Computed values

Calculations on Au substituting for Cu in WPt6Cu (P4/mmm) (1 in 4) with HSEsol yield a density of states within about 0.4 eV of the Fermi level of 0.477 states/eV per atom. Calculations on L21 Co2MnGa with PBEsol yield a density of states within about 0.4 eV of the Fermi level of 0.707 states/eV per atom, a spin polarisation near the Fermi level of 59.64 % and a largest spin moment on one atom of 2.641 μB. In experiments on it, the ordered moment is 3 μB (L21, for Mn). With PBEsol, we obtain for La2Au3CuAl4 (P-4m2, no. 115) a density of states within about 0.4 eV of the Fermi level of 0.560 states/eV per atom. With HSE06, we obtain for a neutral copper vacancy defect in Au5Ag2Cu (C2/m, no. 12) (supercell of 32 atoms) a density of states within about 0.4 eV of the Fermi level of 0.236 states/eV per atom. Calculations on a germanium dopant on an arsenic site (site 2 of 3) in La2AgCu3As4 (C222, no. 21) (1 of 12 replaced) with HSEsol yield a density of states within about 0.4 eV of the Fermi level of 0.138 states/eV per atom. With HSE06, we obtain for P substituting for C in V4AgGaC2 (P-6m2) (1 in 8) a density of states within about 0.4 eV of the Fermi level of 0.444 states/eV per atom. Calculations on a neutral Sc vacancy in Sc2Co2Si (C2/m) (35-atom cell) with r2SCAN yield a density of states within about 0.4 eV of the Fermi level of 0.833 states/eV per atom. Calculations on a neutral titanium vacancy defect (next to 3 C and 3 O) in Ti4C3O (R-3m, no. 166) (supercell of 32 atoms) with mBEEF yield a density of states within about 0.4 eV of the Fermi level of 0.201 states/eV per atom.